Computed values

LAK on r2SCAN geometries predicts that a Ga atom (bonded to 4 O at 1.78 to 1.94 Å) in non-crystalline InGaZnO$_4$ formed by cooling at 270 kelvin per picosecond (defect-free, quenched sample 3) (remark: such values missed their lab check; a learned potential made the glass) has a ⁷¹Ga C_Q of -25.0 MHz.